formula, space group, case, method, remark, "change in work of separation per Re solute atom vs. the undoped crystal, without surface relaxation [eV]", peak tensile stress in unrelaxed cleavage [GPa], "change in peak cohesive stress (σ_max − σ_max,pure)/σ_max,pure [%]"
iridium (Ir), Fm3̄m, "decohesion at a (111) layer of rhenium atoms substituting for iridium, Re coverage 3.91 atoms nm⁻² or 1 per 4 primitive 1×1 cells, no net cell charge, cleavage through a 2.22 Å interlayer gap", DFT-r2SCAN, not checked against measurements, 0.53, 44.8, 5.4